Calculated properties

| formula | symmetry | case | functional | out-of-plane strain ε_⊥ for the (11-20) orientation [%] |
|---|---|---|---|---|
| B2AsSb | R3m | biaxially strained by +1.5% in the (11-20) plane | GGA-PBEsol | -0.484 |